DFT-PBEsol gives Ag2In [Cmcm] (-1.5% biaxial strain in the (001) plane) (remark: doubtful: the k-mesh, or the interpolation on it, may be too coarse; without LO-TO splitting) a highest Γ-point phonon frequency of 164 cm^-1. DFT-r2SCAN gives MgZn2In2O6 [R3m] (+2% biaxial strain in the (11-20) plane) a minimum optical phonon frequency ω_min at the Γ point (imaginary modes negative) of 55.62 cm^-1, an orientationally averaged electronic relative permittivity ε_r,∞ of 4.104 and an orientationally averaged refractive index in the long-wavelength limit of 2.026. PET-MAD-S 1.6 (machine-learned potential) predicts that orthorhombic Zn3MgO4 [#65] ([100] axis strained uniaxially by -1.2%) has a strain energy of 1.071 meV/atom and a uniaxial stress (tension positive) of -2.905 GPa. DFT-r2SCAN predicts that orthorhombic Cd3HgO4 [#47] ([010] axis strained uniaxially by -1.5%) has an atomic volume of 13.3 Å³/atom.